First-principles data

Crystal & Space group & Theory & Remark & Energy of mixing from TaC and NbC in the Fm-3m structure [meV/atom] \\
\hline
NbTaC₂ & P4/mmm, #123 & GGA-PBEsol & doubtful: it includes the strain energy of another functional's geometry & -3.128 \\
NbTa₂C₃ & Immm, #71 & rev-vdW-DF2 & doubtful: it includes the strain energy of another functional's geometry & -4.353 \\